1. trigonal Ca3Sb2 (P312): HSE06 theoretical smallest valence-to-conduction band separation at the same k-point 0.50 eV, theoretical density 3.64 g/cm³, formation energy ΔEcp relative to the most competing phases 34 meV atom⁻¹
2. monoclinic Pt2VO6 (C2/m): r²SCAN+U formation energy per atom -1.3 eV/atom
3. tetragonal Zr2Rh2GeTe(201) surface (P-4m2): PBEsol (remark: may be polar) surface formation energy 1.8 J/m^2
4. CaCoH3 (Pm-3m): r2SCAN formation energy per atom -0.5 eV/atom
5. KSrBi2O6 (I-42m): r²SCAN, from the optical spectrum plasma frequency ωp of the free electrons 3.56 eV
6. orthorhombic AgAsS (Pnma): HSE06 formation energy per atom -0.1 eV/atom
7. monoclinic Gd3AlTa4O12(11-1) surface (Pm): r2SCAN (remark: may be polar) surface formation energy 1.6 J/m^2
8. SrCaAuSb (P4/nmm), temperature: 300, bands: hse06, carriers: holes, doping: 19: perturbation theory (r²SCAN) high-frequency dielectric constant ε∞ used in the AMSET calculation 22.4